crystal & case & functional & remark & energy difference ΔE with respect to the P4mm phase [meV/atom] \\
\hline
cubic perovskite lead titanium oxide & relaxed from Pmmm & MACE-MPA-0+D3(BJ) (machine-learned potential) & - & 17.92 \\
cubic perovskite barium titanium oxide & - & PBEsol & doubtful: it includes the strain energy of another functional's geometry & 3.05 \\